Simulation summary

r2SCAN predicts that a slab model of the (010) surface of IrTiSi2 (≈9-Å-thick layer with the outermost Si substituted by Ge, indices in the ordered crystal's lattice basis) has a density of electronic states g(E) within roughly 0.2 eV on either side of the Fermi level of 0.579 states/eV per atom. PBEsol predicts that the Al4ZnNi (100) surface in I422, #97 (t_film = 12.1 Å) has a density of electronic states g(E) within roughly 0.2 eV on either side of the Fermi level of 0.443 states/eV per atom.